{"compound": "amorphous indium gallium zinc oxide with an atomic ratio of In:Ga:Zn = 1:2:1", "system": "Zn atom (neighbours O at 1.90, 1.93 and 2.01 Å; nearest metal Ga at 3.18 Å; 2.15 Å from the defect) at an O vacancy holding one H (charge 0; as H on metal; the missing O was bonded to 1 In, 1 Ga and 1 Zn; nearest metals Ga at 1.8 Å, Zn at 2.2 Å, In at 2.5 Å, Zn at 3.2 Å and Ga at 3.2 Å)", "method": "LAK on r2SCAN geometries", "remark": "not checked against measurements; a learned potential made the glass; the isotropic part lacks core polarization; this form is never the stable one in HSE06", "⁶⁷Zn isotropic hyperfine parameter A_iso [MHz]": 28.8, "principal value of A(⁶⁷Zn) with the smallest magnitude [MHz]": 23.9, "principal ⁶⁷Zn HFCC (middle in magnitude) [MHz]": 26.7, "principal value of A(⁶⁷Zn) with the largest magnitude [MHz]": 36.0}
{"compound": "underdense amorphous InGaZnO4 of density 4.75 g/cm³", "system": "Zn atom (neighbours O at 1.89, 1.90, 2.03 and 2.04 Å; nearest metal In at 2.87 Å; 7.02 Å from the defect) at an O vacancy holding one H (charge 0; as H on metal; the missing O was bonded to 1 In, 1 Ga and 1 Zn; nearest metals In at 2.1 Å, Zn at 2.1 Å, Ga at 3.0 Å, Ga at 3.5 Å and Zn at 3.7 Å)", "method": "LAK on r2SCAN geometries", "remark": "not checked against measurements; a learned potential made the glass; the isotropic part lacks core polarization; this form is never the stable one in HSE06", "⁶⁷Zn isotropic hyperfine parameter A_iso [MHz]": 3.1, "principal value of A(⁶⁷Zn) with the smallest magnitude [MHz]": 1.7, "principal ⁶⁷Zn HFCC (middle in magnitude) [MHz]": 2.6, "principal value of A(⁶⁷Zn) with the largest magnitude [MHz]": 5.0}
{"compound": "amorphous In-Ga-Zn oxide (In:Ga:Zn = 1:3:6)", "system": "Zn atom (neighbours O at 1.93, 2.07 and 2.17 Å; H at 1.59 Å; nearest metal Ga at 2.72 Å; 1.59 Å from the defect) at an O vacancy with one H 2.3 Å away (charge 0; as H on metal; the missing O was bonded to 1 Ga and 2 Zn; the metals nearest to the vacant site are Ga at 1.7 Å, Zn at 1.8 Å, Zn at 2.2 Å, Zn at 2.6 Å and Ga at 3.2 Å)", "method": "LAK on r2SCAN geometries", "remark": "not checked against measurements; a learned potential made the glass; the isotropic part lacks core polarization; this form is never the stable one in HSE06", "⁶⁷Zn isotropic hyperfine parameter A_iso [MHz]": -34.4, "principal value of A(⁶⁷Zn) with the smallest magnitude [MHz]": -23.2, "principal ⁶⁷Zn HFCC (middle in magnitude) [MHz]": -36.3, "principal value of A(⁶⁷Zn) with the largest magnitude [MHz]": -43.6}
{"compound": "amorphous In-Ga-Zn oxide (In:Ga:Zn = 4:1:1)", "system": "Zn atom (neighbours O at 1.88, 1.90 and 2.05 Å; nearest metal In at 2.90 Å; 1.92 Å from the defect) at an O vacancy with one H 3.5 Å away (charge 0; as H on metal; the missing O was bonded to 2 In, 1 Ga and 1 Zn; the metals nearest to the vacant site are Zn at 1.9 Å, In at 1.9 Å, Zn at 2.7 Å, In at 2.7 Å and In at 3.5 Å)", "method": "DFT (r2SCAN)", "remark": "not checked against measurements; a learned potential made the glass; it may ionize in a larger cell; the isotropic part lacks core polarization; this form is never the stable one in HSE06", "⁶⁷Zn isotropic hyperfine parameter A_iso [MHz]": 209, "principal value of A(⁶⁷Zn) with the smallest magnitude [MHz]": 198, "principal ⁶⁷Zn HFCC (middle in magnitude) [MHz]": 202, "principal value of A(⁶⁷Zn) with the largest magnitude [MHz]": 227}
{"compound": "amorphous In-Ga-Zn oxide (In:Ga:Zn = 1:4:1)", "system": "Zn atom (neighbours O at 1.92, 1.98 and 2.03 Å; nearest metal Ga at 2.62 Å; 2.28 Å from the defect) at an O vacancy holding one H (charge 0; as H on metal; the missing O was bonded to 1 In, 1 Ga and 1 Zn; nearest metals Zn at 2.3 Å, Ga at 2.4 Å, In at 2.6 Å, Ga at 2.9 Å and Zn at 3.1 Å)", "method": "LAK on r2SCAN geometries", "remark": "not checked against measurements; a learned potential made the glass; the isotropic part lacks core polarization; this form is never the stable one in HSE06", "⁶⁷Zn isotropic hyperfine parameter A_iso [MHz]": 198, "principal value of A(⁶⁷Zn) with the smallest magnitude [MHz]": 187, "principal ⁶⁷Zn HFCC (middle in magnitude) [MHz]": 190, "principal value of A(⁶⁷Zn) with the largest magnitude [MHz]": 218}